Computed values

Calculations on CoO₇Sr₂Ti₂ in No. 15 with r2SCAN+U yield a net spin moment of 0.25 Bohr magnetons per atom.

With r2SCAN, we obtain for MoPbTi₂ in No. 131 a volume per atom of 17.9 Å³/atom.

With r2SCAN+U, we obtain for Ba4Fe5O11 in P1 a computed band gap E_g of 1.80 eV.

With r2SCAN, we obtain for orthorhombic ruthenium diboride an E_f of -0.31 eV atom⁻¹.

Calculations on Cl₃GaSe₅Te in No. 8 with rev-vdW-DF2 yield a volumetric mass density of 3.20 g cm⁻³.

With r2SCAN, we obtain for Be₂F₆Sr in No. 5 a volumetric mass density of 3.20 g cm⁻³, an energy above the convex hull of competing phases of 62 meV per atom and an E_coh of 5.35 eV atom⁻¹.

With r2SCAN+rVV10, we obtain for As₂CaCd in No. 11 an E_f of -0.72 eV atom⁻¹.

Calculations on Ti5Sn2S12 in C2/m with r2SCAN+rVV10 yield an E_f of -1.28 eV atom⁻¹.

Calculations on B₂PaRu₃ in No. 191 with r2SCAN (remark: the magnetic order is undecided) yield a site magnetic moment (max.) of 0.48 μB, a volume magnetization μ_0M of 0.09 T, a modulus of the electron spin polarization P(E_F) of 33 % and a ferromagnetic stabilization energy relative to the lowest competing magnetic order of 1.2 meV per magnetic atom.

With r2SCAN, we obtain for Ca₈NiP in No. 160 an E_f of -0.26 eV atom⁻¹.

Calculations on LiZn(CO₃)(OH) in No. 31 with HSE06 yield a net spin moment of 0.00 Bohr magnetons per atom.

Calculations on Na₂O₃Ti in No. 15 with HSE06 yield a computed band gap E_g of 5.40 eV.